Simulation summary

r2SCAN with HSE06 band edges run on Sn–In₂AsP(001) interface (remark: this method failed a lab check: a barrier's change between two contacts on one III–V crystal; this method failed a lab check: a barrier's change between two nitrides or other such compounds on Si or Ge) finished: Ec − EF at the interface = -0.316 eV, EF − Ev at the interface = 1.07 eV
r2SCAN+rVV10 with HSE06 band edges run on Ti₃InN(100) [Pm-3m] contact to SrS(100) [Fm-3m] (remark: this method failed a lab check: a barrier's change between two metals on one substrate) finished: Ec − EF at the interface = 0.317 eV, EF − Ev at the interface = 3.10 eV
r2SCAN+rVV10 with HSE06 band edges run on TaSi₂(0001) [P6₄22] contact to InSe(0001) [P-6m2] (remark: this method failed a lab check: a barrier's change between two metals on one substrate) finished: Ec − EF at the interface = -0.111 eV, EF − Ev at the interface = 1.21 eV
r2SCAN+rVV10 with HSE06 band edges run on Hf₂Si(101) [I4/mcm] contact to AlN(10-10) [P6₃mc] (remark: this method failed a lab check: a barrier's change between two metals on one substrate) finished: Ec − EF at the interface = 2.14 eV, EF − Ev at the interface = 3.50 eV